Computed values

Task: estimate the transition-state theory on HSE06-D3(BJ)//r2SCAN+rVV10 result for the reaction SiMe2Cl2 → SiMe2Cl* + Cl* (SiMe2Cl2 = dichlorodimethylsilane) on amorphous Al₂O₃ with 7.2 OH per 100 Å² of surface (1.11 nm² supercell, gas pressure 10 Pa) (remark: r2SCAN+rVV10 missed its lab check on sticking probabilities; a lower path may exist; a product has no bond to the surface, and might desorb; one patch of a glass that a learned potential made; the product can fall back, so it assumes a further step that takes 1 s; the slab has a lower form; with estimated vibrations).
Answer: log10 of the net rate per site in s⁻¹, ignoring competing reactions (150 °C) -4.0, log10 of the net rate per site in s⁻¹, ignoring competing reactions (250 °C) -3.4, log10 of the net rate per site in s⁻¹, ignoring competing reactions (350 °C) -3.0 and log10 of the net rate per site in s⁻¹, ignoring competing reactions (450 °C) -3.5

Q: What does transition-state theory on optB88-vdW//r2SCAN+rVV10 give for the reaction Mo(C6H6)2 → C12H11Mo* + H* (by C-H scission) at a full inhibitor layer of aniline (bound by aniline → C6H6N* + ½ H2; 2.0 per nm²), less one molecule per cell, on bare W(110) surface (1.48 nm² supercell, gas pressure 10 Pa) (remark: not checked against measurements; a structure isn't fully relaxed; an unconfirmed saddle; with estimated vibrations)?
A: The log10 of the net rate per site in s⁻¹, ignoring competing reactions (150 °C) is 4.2, the log10 of the net rate per site in s⁻¹, ignoring competing reactions (250 °C) is 4.2 and the log10 of the net rate per site in s⁻¹, ignoring competing reactions (350 °C) is 4.1.

Q: What does transition-state theory on ωB97M-V//r2SCAN+rVV10 give for the reaction O-H* + RuCp2 → O-Ru(C5H5)* + CpH (RuCp2 = bis(cyclopentadienyl)ruthenium) on hydroxylated monoclinic ZrO2(-111), with 4.5 bridging OH per nm² (1.33 nm² cell, gas at 10 Pa) (remark: r2SCAN+rVV10 missed its lab check on sticking probabilities; an upper limit)?
A: The log10 of the net rate per site in s⁻¹, ignoring competing reactions (150 °C) is -17.5, the log10 of the net rate per site in s⁻¹, ignoring competing reactions (250 °C) is -14.2, the log10 of the net rate per site in s⁻¹, ignoring competing reactions (350 °C) is -12.0 and the log10 of the net rate per site in s⁻¹, ignoring competing reactions (450 °C) is -10.4.

Q: What does transition-state theory on optB88-vdW//r2SCAN+rVV10 give for the reaction Mo(CO)6 → Mo(CO)5* + CO* at a full inhibitor layer of pivalic acid (bound by tBuCOOH → C5H9O* + O* + ½ H2; 2.6 per nm²), less one molecule per cell, on bare Mo(110) surface (1.54 nm² supercell, gas pressure 10 Pa) (remark: not checked against measurements; with estimated vibrations)?
A: The log10 of the net rate per site in s⁻¹, ignoring competing reactions (150 °C) is 4.2, the log10 of the net rate per site in s⁻¹, ignoring competing reactions (250 °C) is 4.2 and the log10 of the net rate per site in s⁻¹, ignoring competing reactions (350 °C) is 4.1.

Q: What does transition-state theory on r2SCAN+rVV10 give for the reaction Ge-H* + GeCl4 → Ge-Cl* + GeHCl3 on Ge(100)-(2×1), with one H on each dimer atom (1.28 nm² cell, gas at 10 Pa) (remark: this method missed its lab check on sticking probabilities; with estimated vibrations)?
A: The log10 of the net rate per site in s⁻¹, ignoring competing reactions (150 °C) is -9.7, the log10 of the net rate per site in s⁻¹, ignoring competing reactions (250 °C) is -7.7, the log10 of the net rate per site in s⁻¹, ignoring competing reactions (350 °C) is -6.4 and the log10 of the net rate per site in s⁻¹, ignoring competing reactions (450 °C) is -5.4.

Q: What does transition-state theory on rev-vdW-DF2//r2SCAN+rVV10 give for the reaction HfCp(NMe2)3 → C11H22HfN3* + H* (by C-H scission; HfCp(NMe2)3 = (cyclopentadienyl)tris(dimethylamido)hafnium) at a full inhibitor layer of CF3COOH (bound by CF3COOH → C2O2F3* + ½ H2; 6.1 per nm²), less one molecule per cell, on bare Cu(111) surface (1.48 nm² supercell, gas pressure 10 Pa) (remark: not checked against measurements; a product has no bond to the surface, and might desorb; an unconfirmed saddle; assumes that the H is carried off; the adsorbed precursor is ionized, so this holds only at about one per cell; the inhibitors move aside, over an unknown barrier; with estimated vibrations)?
A: The log10 of the net rate per site in s⁻¹, ignoring competing reactions (150 °C) is -3.9, the log10 of the net rate per site in s⁻¹, ignoring competing reactions (250 °C) is -3.7 and the log10 of the net rate per site in s⁻¹, ignoring competing reactions (350 °C) is -3.5.

Q: What does transition-state theory on HSE06-D3(BJ)//r2SCAN+rVV10 give for the reaction O-[C3H9Si]* + MoO2Cl2 → O-MoO2Cl* + [C3H9Si]Cl at a full inhibitor layer of (dimethylamino)trimethylsilane (bound by SiMe3(NMe2) + H* → SiC3H9* + C2H7N; 3.4 per nm²), less one molecule per cell, on amorphous InGaZnO₄ with 6.9 OH per 100 Å² of surface (1.16 nm² supercell, gas pressure 10 Pa) (remark: not checked against measurements; an unconfirmed saddle; one patch of a glass that a learned potential made; other bonds change too; the slab has a lower form; with estimated vibrations)?
A: The log10 of the net rate per site in s⁻¹, ignoring competing reactions (250 °C) is -7.3, the log10 of the net rate per site in s⁻¹, ignoring competing reactions (400 °C) is -4.9 and the log10 of the net rate per site in s⁻¹, ignoring competing reactions (550 °C) is -3.9.

Task: estimate the transition-state theory on HSE06-D3(BJ)//r2SCAN+rVV10 result for the reaction O-H* + HfCp2Cl2 → O-Hf(C5H5)Cl2* + CpH (HfCp2Cl2 = dichlorobis(cyclopentadienyl)hafnium) on native oxide of molybdenum, modeled as amorphous MoO₃ with 4.1 OH per nm² (1.46 nm² supercell, gas pressure 10 Pa) (remark: r2SCAN+rVV10 missed its lab check on sticking probabilities; an upper limit; from a constrained structure, not a true saddle; includes a surface proton's move; one patch of a glass that a learned potential made; with estimated vibrations).
Answer: log10 of the net rate per site in s⁻¹, ignoring competing reactions (150 °C) -8.1, log10 of the net rate per site in s⁻¹, ignoring competing reactions (250 °C) -6.8, log10 of the net rate per site in s⁻¹, ignoring competing reactions (350 °C) -6.0 and log10 of the net rate per site in s⁻¹, ignoring competing reactions (450 °C) -5.3

Q: What does transition-state theory on optB88-vdW//r2SCAN+rVV10 give for the reaction PH2(tBu) → PH(tBu)* + H* (opening one of the surface's Si-Si bonds; PH2(tBu) = (tert-butyl)phosphine) on Si(100)-(2×1):H with one H per dimer atom (1.18 nm² supercell, gas pressure 10 Pa) (remark: r2SCAN+rVV10 missed its lab check on sticking probabilities; the product can fall back, so it assumes a further step that takes 1 s)?
A: The log10 of the net rate per site in s⁻¹, ignoring competing reactions (150 °C) is -8.4, the log10 of the net rate per site in s⁻¹, ignoring competing reactions (250 °C) is -7.3, the log10 of the net rate per site in s⁻¹, ignoring competing reactions (350 °C) is -8.1 and the log10 of the net rate per site in s⁻¹, ignoring competing reactions (450 °C) is -8.7.

Task: estimate the transition-state theory on ωB97M-V//r2SCAN+rVV10 result for the reaction PH3 → PH2* + H* (opening one of the surface's Si-O bonds) on amorphous SiO₂ after drying, with exposed, strained Si and a free OH coverage of 1.4 per nm² (1.45 nm² supercell, gas pressure 10 Pa) (remark: r2SCAN+rVV10 missed its lab check on sticking probabilities; one patch of a glass that a learned potential made; the product can fall back, so it assumes a further step that takes 1 s; the slab has a lower form; with estimated vibrations).
Answer: log10 of the net rate per site in s⁻¹, ignoring competing reactions (150 °C) -6.8, log10 of the net rate per site in s⁻¹, ignoring competing reactions (250 °C) -5.7, log10 of the net rate per site in s⁻¹, ignoring competing reactions (350 °C) -6.1 and log10 of the net rate per site in s⁻¹, ignoring competing reactions (450 °C) -6.8

Q: What does transition-state theory on optB88-vdW//r2SCAN+rVV10 give for the reaction Ru(tmm)(CO)3 → Ru(tmm)(CO)2* + CO (Ru(tmm)(CO)3 = tricarbonyl(trimethylenemethane)ruthenium) at a full inhibitor layer of acetic acid (bound by AcOH + NH2* → C2H3O2* + NH3; 4.3 per nm²), less one molecule per cell, on a-Si₃N₄ surface bearing 4.3 NH₂ groups and 4.3 NH groups per nm² (1.16 nm² supercell, gas pressure 10 Pa) (remark: not checked against measurements; its edge-sharing tetrahedra may be unusually reactive; one patch of a glass that a learned potential made; the slab has a lower form; with estimated vibrations)?
A: The log10 of the net rate per site in s⁻¹, ignoring competing reactions (150 °C) is -10.0, the log10 of the net rate per site in s⁻¹, ignoring competing reactions (250 °C) is -8.2 and the log10 of the net rate per site in s⁻¹, ignoring competing reactions (350 °C) is -6.9.

Task: estimate the transition-state theory on rev-vdW-DF2//r2SCAN+rVV10 result for the reaction Ru(dmbd)(CO)3 → C9H9O3Ru* + H* (by C-H scission; Ru(dmbd)(CO)3 = tricarbonyl(2,3-dimethylbutadiene)ruthenium) on bare Co(0001) surface (0.84 nm² supercell, gas pressure 10 Pa) (remark: this method missed its lab check on sticking probabilities; assumes that the H is carried off; crowded by its periodic images; with estimated vibrations).
Answer: log10 of the net rate per site in s⁻¹, ignoring competing reactions (150 °C) 4.2, log10 of the net rate per site in s⁻¹, ignoring competing reactions (250 °C) 4.1, log10 of the net rate per site in s⁻¹, ignoring competing reactions (350 °C) 4.1 and log10 of the net rate per site in s⁻¹, ignoring competing reactions (450 °C) 4.1

Q: What does transition-state theory on rev-vdW-DF2//r2SCAN+rVV10 give for the reaction [C4H9O3P]H* + HfCl4 → [C4H9O3P]HfCl3* + HCl at a full inhibitor layer of butylphosphonic acid (bound by BuPO3H2 + OH* → PC4H10O3* + H2O; 4.7 per nm²) on amorphous Ta₂O₅ with 4.7 OH per 100 Å² of surface (1.27 nm² supercell, gas pressure 10 Pa) (remark: not checked against measurements; one patch of a glass that a learned potential made; the slab has a lower form; with estimated vibrations)?
A: The log10 of the net rate per site in s⁻¹, ignoring competing reactions (150 °C) is -9.4, the log10 of the net rate per site in s⁻¹, ignoring competing reactions (250 °C) is -7.8 and the log10 of the net rate per site in s⁻¹, ignoring competing reactions (350 °C) is -6.7.

Task: estimate the transition-state theory on rev-vdW-DF2//r2SCAN+rVV10 result for the reaction Ru(tmm)(CO)3 → Ru(tmm)(CO)2* + CO (Ru(tmm)(CO)3 = tricarbonyl(trimethylenemethane)ruthenium) at a full inhibitor layer of aniline (bound by aniline + OH* → C6H6N* + H2O; 4.2 per nm²), less one molecule per cell, on amorphous HfO₂ with 6.7 OH per 100 Å² of surface (1.19 nm² supercell, gas pressure 10 Pa) (remark: not checked against measurements; from a constrained structure, not a true saddle; one patch of a glass that a learned potential made; with estimated vibrations).
Answer: log10 of the net rate per site in s⁻¹, ignoring competing reactions (150 °C) -26.9, log10 of the net rate per site in s⁻¹, ignoring competing reactions (250 °C) -21.9 and log10 of the net rate per site in s⁻¹, ignoring competing reactions (350 °C) -18.4

Task: estimate the transition-state theory on optB88-vdW//r2SCAN+rVV10 result for the reaction butanal → C4H7O* + H* (by C-H scission, on the surface's metal atoms) on bare TiN(100) (1.16 nm² cell, gas at 10 Pa) (remark: r2SCAN+rVV10 missed its lab check on sticking probabilities; assumes that the H is carried off).
Answer: log10 of the net rate per site in s⁻¹, ignoring competing reactions (150 °C) 2.5, log10 of the net rate per site in s⁻¹, ignoring competing reactions (250 °C) 3.1, log10 of the net rate per site in s⁻¹, ignoring competing reactions (350 °C) 2.5 and log10 of the net rate per site in s⁻¹, ignoring competing reactions (450 °C) 2.1

Q: What does transition-state theory on HSE06-D3(BJ)//r2SCAN+rVV10 give for the reaction aniline → NHPh* + H* (by N-H scission, opening one of the surface's Si-Ge bonds) on Si0.5Ge0.5(100), with OH on each dimer's Si and H on its Ge, on alternate sides of the row (1.22 nm² supercell, gas pressure 10 Pa) (remark: r2SCAN+rVV10 missed its lab check on sticking probabilities; a higher saddle may lie on the way; one random arrangement of the alloy; the product can fall back, so it assumes a further step that takes 1 s)?
A: The log10 of the net rate per site in s⁻¹, ignoring competing reactions (150 °C) is -3.9, the log10 of the net rate per site in s⁻¹, ignoring competing reactions (250 °C) is -5.2, the log10 of the net rate per site in s⁻¹, ignoring competing reactions (350 °C) is -6.6 and the log10 of the net rate per site in s⁻¹, ignoring competing reactions (450 °C) is -7.5.